Calculated properties

DFT (LDA) gives GaInTe5 in No. 36 (remark: doubtful: it includes the strain energy of another functional's geometry) an energy of mixing from Ga2Te5 and In2Te5 in the Cmc21 structure of 3.413 meV/atom.

r2SCAN+D3(BJ) gives Ga3InTe10 in No. 8 an energy of mixing from Ga2Te5 and In2Te5 in the Cmc21 structure of 5.278 meV/atom.